AsCrTe in #198
functional: PET-OMat-S (machine-learned potential)
softest optical mode frequency at q = 0 (negative if unstable): 76.81 cm⁻¹

CdCsLiTe₂ in #119, potassium dopant on a cesium site, 1/9 substitution
functional: HSE06
substitution energy: 0.32 eV

P₂S₃ (diphosphorus trisulfide) in #31, two-dimensional (2D) nanosheet, 1-layer
functional: MACE-MPA-0+D3(BJ) (machine-learned potential)
remark: doubtful: it relaxed to a cell whose proportions differ from the given one's by over 8%
cleavage energy Ecl: 0.17 J m-2

ordered SnGe₁.₅Si₀.₅N₄ in #160, neutral tin vacancy (4-fold site), supercell of 28 atoms
functional: PBEsol
net spin magnetization integrated over the cell: 4 Bohr magnetons
max. atomic spin moment ms: 0.654 Bohr magnetons

Ca3Pt2Ga4 in C2/m, Au substituting for Pt, 1 in 6
functional: r2SCAN
N(E) within ~0.4 eV of EF: 0.461 states/eV per atom

ordered AlAs₀.₈Sb₀.₂ in #8, neutral antimony vacancy, supercell of 50 atoms
functional: r2SCAN
average displacement of first-nearest-neighbor atoms away from the defect site: -0.277 Å
maximum change in position of a host atom: 0.635 Å

AlRu₂Sc₃ in #123
functional: OFR2
computed E_gap: 0.00 eV

Al₁₁Ti₄Zn in #99, gallium dopant on an aluminum site (site 6 of 7), 4.55% Ga-doped
functional: r2SCAN
a: 3.881 Å
unit cell dimension c: 16.43 Å
average nearest-neighbor distance at the 12-coordinate dopant site: 2.767 Å
relative change in volume per atom: -0.152 %

Al₅CuRu₄, (110)-cut slab, approx. thickness: 9 Å, orientation: {310} (parent cubic basis)
functional: PBEsol
a: 3.040 Å
b-axis length: 9.301 Å
⟨dNN⟩: 2.509 Å
vertical distance between the top and bottom atoms: 8.193 Å

HfSnS2Se2 in C2/m, In substituting for Sn (next to 4 S and 2 Se), 1 in 4
functional: BEEF-vdW
remark: doubtful: the moment doesn't fit the electron count, so bands are partly filled on this k-mesh
net spin magnetization integrated over the cell: 0.846 Bohr magnetons
max. atomic spin moment ms: 0.157 Bohr magnetons

Al₆FeGe₂ (101̄0) surface in #189, film thickness 11.7 Å
functional: v2-sregTM
WF: 3.92 eV

CuPt₆Sb in #225, germanium dopant on an antimony site, 1/4 substitution
functional: HSE06
N(E) within ~0.4 eV of EF: 0.498 states/eV per atom